Calculations on Ga3B2P5 (space group Imm2) with DFT-LDA yield a computed band gap of 0.27 eV.
With GGA-PBEsol, we obtain for Pt2CdCu (space group P4/mmm) a resistivity times mean free path, ρλ (mean over directions) of 9.393 10⁻¹⁶ Ω m², a resistivity times mean free path, ρλ (in the basal plane) of 8.583 10⁻¹⁶ Ω m², a resistivity times mean free path, ρλ (along c) of 11.58 10⁻¹⁶ Ω m², a Poisson's ratio (Hill average) of 0.358, a longitudinal speed of sound in a polycrystal of 4.186 km/s and a transverse speed of sound in a polycrystal of 1.968 km/s.
With OFR2, we obtain for MgAuCa2 (space group P4/mmm) (in the Ca2AuAg lattice) a density of states within about 0.2 eV of the Fermi level of 0.756 states/eV per atom and a mean Fermi velocity of 4.967 10⁵ m/s.
With HSE06+D3, we obtain for Mg2BrI3 (space group Pm) (+3% [010] uniaxial strain, lateral dimensions fixed) a computed band gap of 4.49 eV.
Calculations on AlGaInBN4 (space group I-4) with PET-OMAD-S (machine-learned potential) yield an energy of formation of -0.63 eV per atom.
Calculations on α-Ga2O3 (space group R-3c) (+3% biaxial strain in the (10-10) plane) with GGA-PBEsol yield a lowest optical phonon at the zone centre (negative if imaginary) of 132.7 cm⁻¹, a mean lattice thermal conductivity at 300 K of 8.413 W/(m K), a lattice thermal conductivity across the c axis at 300 K of 7.951 W/(m K), a lattice thermal conductivity along the c axis at 300 K of 9.338 W/(m K) and a mean lattice thermal conductivity at 300 K with a single isotope of each element of 8.451 W/(m K). Measurements on unstrained Ga2O3 (β, C2/m) find a thermal conductivity of 21 W/(m K).
With HSE, we obtain for AlGa2ScN4 (space group P3m1) a computed band gap of 3.71 eV.
With GGA-PBEsol, we obtain for AuIrPdTi (space group I-4m2) (in the TiPdNiAu lattice) a resistivity at 300 K of 14.4 μΩ cm.